{"formula": "volume diffusion of copper in ruthenium", "xc": "DFT-r2SCAN", "remark": "this method missed its lab check", "ΔE_sub of Cu relative to the most stable Cu state there [eV]": 0.00, "substitutional copper–ruthenium vacancy pair energy relative to the most stable copper state there [eV]": 2.62}